With LDA, we obtain for triclinic Al$_{2}$Si$_{2}$S$_{3}$O$_{3}$ in P1, no. 1 a harmonic average of the effective mass of holes over crystal directions of 1.114 m0.

With PBEsol, we obtain for monoclinic PtGaS in P2$_{1}$, no. 4 (remark: doubtful: the gap is so narrow that the bands may be inverted) a harmonic average of the effective mass of holes over crystal directions of 0.220 m0.